Calculated properties

Q: What does r2SCAN with HSE06 band edges give for substitutional W on the Ta site in double perovskite Sr2NdTaO6 (in the growth that favours it most) (remark: further charges may be stable)?
A: The formation energy (EF = Eg/2) is -0.55 eV.

Task: estimate the r2SCAN with HSE06 band edges result for La on Ba's site in Ba2CaWO6 (I4/m) (in the growth that favours it most) (remark: further charges may be stable).
Answer: formation energy (EF = Eg/2) -0.86 eV

Task: estimate the r2SCAN+rVV10 with HSE06 band edges result for substitutional Cl on the O site in C12H12CaN2O8 (P21/c) (site 4e at 0.3 0.57 0.54, in equilibrium with the phases into which the crystal would decompose).
Answer: formation energy (EF = Eg/2) 1.35 eV

Q: What does r2SCAN with HSE06 band edges give for Sn on Al's site in Ca2Al2Sn2O9 (Pbcn) (in the growth that favours it most) (remark: further charges may be stable)?
A: The formation energy (EF = Eg/2) is 0.31 eV.

Task: estimate the r2SCAN with HSE06 band edges result for substitutional Ni on the Hf site in Sr7Hf(BO3)6 (R-3) (in the growth that favours it most) (remark: further charges may be stable).
Answer: formation energy (EF = Eg/2) -0.80 eV

Q: What does r2SCAN with HSE06 band edges give for substitutional Sb on the Sn site in Ti3Sn7O20 (Cmmm) (site 4l at 0 0.5 0.1, in the growth that favours it most)?
A: The formation energy (EF = Eg/2) is -1.00 eV.

Q: What does r2SCAN with HSE06 band edges give for Fe on Ba's site in Ba2NH (R-3m) (in the growth that favours it most)?
A: The formation energy (EF = Eg/2) is 0.81 eV.

Task: estimate the r2SCAN with HSE06 band edges result for substitutional Re on the Ti site in rutile (TiO2) (in the growth that favours it most).
Answer: formation energy (EF = Eg/2) -0.97 eV

Task: estimate the r2SCAN+rVV10 with HSE06 band edges result for the Cd self-interstitial in Cd3ZnSe4 (P-43m) (in the growth that favours it most) (remark: further charges may be stable).
Answer: formation energy (EF = Eg/2) 0.57 eV

Task: estimate the r2SCAN with HSE06 band edges result for the Ba self-interstitial in benitoite-type BaSi4O9 (in the growth that favours it most) (remark: further charges may be stable).
Answer: formation energy (EF = Eg/2) 1.38 eV

Q: What does r2SCAN with HSE06 band edges give for the Ge self-interstitial in Mg6GeO8 (Fm-3m) (in the growth that favours it most)?
A: The formation energy (EF = Eg/2) is 1.83 eV.

Q: What does r2SCAN with HSE06 band edges give for substitutional Cl on the O site in fergusonite LaNbO4 (C2/c) (site 8f at 0.24 0.47 0.18, in the growth that favours it most) (remark: further charges may be stable)?
A: The formation energy (EF = Eg/2) is 0.69 eV.

Task: estimate the r2SCAN with HSE06 band edges result for substitutional Mn on the Cu site in chalcopyrite CuInS2 (in the growth that favours it most) (remark: further charges may be stable).
Answer: formation energy (EF = Eg/2) 0.04 eV

Task: estimate the r2SCAN with HSE06 band edges result for Pb on Bi's site in Bi2Ge3O9 (P63/m) (in the growth that favours it most).
Answer: formation energy (EF = Eg/2) 0.31 eV

Q: What does r2SCAN with HSE06 band edges give for Sb on Sn's site in SrSnF6 (Fm-3m) (in the growth that favours it most)?
A: The formation energy (EF = Eg/2) is -0.21 eV.

Q: What does r2SCAN with HSE06 band edges give for substitutional Mg on the Sc site in Cu2ScInO4 (P-3m1) (in the growth that favours it most) (remark: further charges may be stable)?
A: The formation energy (EF = Eg/2) is 0.31 eV.

Task: estimate the r2SCAN with HSE06 band edges result for substitutional Al on the Hf site in SrHfSi3O9 (P-6c2) (in the growth that favours it most) (remark: further charges may be stable).
Answer: formation energy (EF = Eg/2) 0.43 eV

Q: What does r2SCAN with HSE06 band edges give for substitutional Nb on the Ti site in monoclinic La2Ti2O7 (site 2a at 0.42 0.55 0.17, in the growth that favours it most) (remark: further charges may be stable)?
A: The formation energy (EF = Eg/2) is -1.54 eV.

Task: estimate the r2SCAN with HSE06 band edges result for Cu on Mg's site in MgSO4 (Cmcm) (in the growth that favours it most).
Answer: formation energy (EF = Eg/2) 0.30 eV

Q: What does r2SCAN with HSE06 band edges give for substitutional C on the Zr site in ferroelectric orthorhombic ZrO2 (in the growth that favours it most) (remark: further charges may be stable)?
A: The formation energy (EF = Eg/2) is 1.98 eV.

Q: What does r2SCAN with HSE06 band edges give for the Ba self-interstitial in BaTa2O6 (P-31m) (in the growth that favours it most) (remark: further charges may be stable)?
A: The formation energy (EF = Eg/2) is 0.74 eV.

Task: estimate the r2SCAN with HSE06 band edges result for substitutional W on the Zr site in HfZrO4 (Cmmm) (in the growth that favours it most) (remark: further charges may be stable).
Answer: formation energy (EF = Eg/2) -0.59 eV

Q: What does r2SCAN with HSE06 band edges give for a Tb-on-W antisite in Tb3WO6(BO3) (P63) (in the growth that favours it most)?
A: The formation energy (EF = Eg/2) is 3.75 eV.

Task: estimate the r2SCAN with HSE06 band edges result for O on F's site in Mg2(SeO3)F2 (Pnma) (in the growth that favours it most).
Answer: formation energy (EF = Eg/2) 0.76 eV

Task: estimate the r2SCAN with HSE06 band edges result for substitutional Nb on the W site in Mg3WO6 (R-3) (site 3a at 0 0 0, in the growth that favours it most).
Answer: formation energy (EF = Eg/2) 0.66 eV

Task: estimate the r2SCAN with HSE06 band edges result for substitutional Sb on the Ge site in topaz-type Al2GeO4F2 (in the growth that favours it most).
Answer: formation energy (EF = Eg/2) 1.22 eV

Q: What does r2SCAN with HSE06 band edges give for substitutional Al on the Ge site in high-temperature BaGeO3 (in the growth that favours it most)?
A: The formation energy (EF = Eg/2) is 0.98 eV.

Q: What does r2SCAN with HSE06 band edges give for substitutional Mg on the Ho site in huntite-type HoAl3(BO3)4 (in the growth that favours it most) (remark: further charges may be stable)?
A: The formation energy (EF = Eg/2) is -0.64 eV.

Task: estimate the r2SCAN with HSE06 band edges result for substitutional Cl on the O site in α-HfW2O8 (site 4a at 0.48 0.48 0.48, in the growth that favours it most) (remark: further charges may be stable).
Answer: formation energy (EF = Eg/2) -0.19 eV

Q: What does r2SCAN+rVV10 with HSE06 band edges give for substitutional Nb on the Zr site in β-ZrNBr (in the growth that favours it most) (remark: further charges may be stable)?
A: The formation energy (EF = Eg/2) is -0.25 eV.

Task: estimate the r2SCAN with HSE06 band edges result for substitutional Nb on the Hf site in HfTi3O8 (P-1) (in the growth that favours it most) (remark: further charges may be stable).
Answer: formation energy (EF = Eg/2) -1.45 eV

Task: estimate the r2SCAN with HSE06 band edges result for the Mg self-interstitial in Mg2SiO4 (P-3m1) (in the growth that favours it most) (remark: further charges may be stable).
Answer: formation energy (EF = Eg/2) 0.59 eV